Calculated properties

LaRhGe3 (space group I4mm), (100) surface, 8.9 Å film by DFT-r2SCAN => work function 4.14 eV
molybdenum(001), 7.8 Å thin film by DFT-PBE => work function 4.00 eV [expt.: work function = 4.5 eV (single crystal, (001) face, thermionic emission)]